BaSr2O3 (P-3m1) was studied in DD-r2SCANH with spin-orbit coupling, where its computed energy gap equals 5.28 eV.